{"formula": "CdI2-type SiS₂", "sg": "P3̄m1", "xc": "HSE06", "calculated widest gap near the Fermi level [eV]": 2.321, "calculated gap between filled and empty levels [eV]": 2.321}
{"formula": "titanium niobium vanadium oxide (Ti₂NbVO₈)", "sg": "Immm", "case": "Zr-on-Ti substitution (Zr_Ti), sublattice concentration 1/8", "xc": "r2SCAN0", "remark": "doubtful", "calculated widest gap near the Fermi level [eV]": 3.442}